Within LDA, Ag1 I3 Rb2 (#164) (cell parameters taken from K₂AgI₃) is found to have a computed smallest direct gap of 2.298 eV.
NbOS (Cmmm) was studied in SevenNet-0 (machine-learned potential), where its shear modulus (Hill average) equals 50.92 GPa and its Young's modulus (Hill average) equals 138.6 GPa.
FeCoB2 (P21/m) (+2.4% biaxial strain in the (010) plane) was studied in r²SCAN (remark: doubtful: the average over energy may be far from the value at the Fermi level itself, and can even change the other way), where its density of states within about 0.2 eV of the Fermi level equals 0.363 states/eV per atom.
Within GGA-PBE, Si4 Ta1 W1 (#12) (uniaxial strain ∥ [100]: -1.5%) is found to have a lattice constant a of 8.526 Å, a lattice constant b of 3.271 Å, a lattice constant c of 6.517 Å, a density of 9.385 g/cm³, a mean distance to the nearest neighbour of 2.638 Å and a shortest distance from Si to its first shell of neighbours of 2.636 Å.
Within GGA-PBEsol, Sb2 Se3 V3 (#189) (uniaxial strain ∥ [0001]: -1.2%) is found to have a lattice constant a of 7.189 Å, a lattice constant c of 3.453 Å, a density of 6.803 g/cm³, a mean distance to the nearest neighbour of 2.557 Å, a shortest distance from Se to its first shell of neighbours of 2.470 Å and a longest distance from Se to its first shell of neighbours of 2.496 Å.
Within r²SCAN0, ordered Mg₀.₅Cd₀.₅Se (#160) (cell parameters taken from MgZnSe₂) is found to have a computed band gap of 3.80 eV.
LaIn2N3 (P-3m1) (P-3m1 order with 17% unlike pairs) was studied in GGA-PBEsol, where its energy relative to the P-3m1 order with 33% unlike pairs equals 36.05 meV/atom.
Within GGA-PBE, Ba2 La1 O6 Ta1 (#12) is found to have a volume of 16.4 Å³ per atom.
Within GGA-PBEsol, Ge2 Ta1 Ti1 (#65) is found to have a volume of 16.0 Å³ per atom.
Within MACE-MPA-0 (machine-learned potential), HfV2O6 (P-3m1) is found to have a lowest optical phonon at the zone centre (negative if imaginary) of 91.03 cm⁻¹.
ordered MgZr₀.₅Ti₀.₅O₃ (#87) was studied in GGA-PBEsol (remark: doubtful), where its hole mass (harmonic mean over directions) equals 0.728 m_e.
SrMg2As2 (P-3m1) was studied in r²SCAN, where its density equals 3.799 g/cm³, its mean distance to the nearest neighbour equals 2.779 Å, its lattice constant a equals 4.411 Å, its lattice constant c equals 7.421 Å and its mean distance from the Mg site to its 4 nearest neighbours equals 2.681 Å.
Within LDA, Fe1 Hf1 (#187) is found to have a density of states within about 0.4 eV of the Fermi level of 1.096 states/eV per atom and a largest spin moment on one atom of 1.114 μB.
Fe1 Ga2 La1 O6 (#121) was studied in GGA-PBE, where its mean electron mass equals 1.72 electron masses.
Within r²SCAN, Al5 Cu1 (#59) (1.5 GPa) is found to have a longest distance from Cu to its first shell of neighbours of 2.821 Å and a change in volume of -1.466 %.
C3 Si1 (#115) (+4.5% biaxial (001) strain at constant perpendicular cell length) was studied in GFN1-xTB (tight binding), where its energy relative to the unstrained cell equals 63.79 meV/atom and its mean in-plane stress, positive in tension equals 25.19 GPa.